Calculated properties

B3LYP-D4/C-PCM with 12 explicit outer waters run on [Co(C₃H₄N₂)₂(OH)(H₂O)₃]⁺ dissolved in water, octahedral, quartet, ligand bound by 2 ring N, protonated at ring N ×2; ligand, in any protonation state: pyrazole finished: mean cobalt–ring nitrogen bond length = 2.138 Å, average Co–OH bond length = 2.030 Å, mean Co–O(H2O) bond length = 2.194 Å, no. of H-bonds donated to outer H₂O = 7, total number of HBs accepted from the outer solvating waters = 3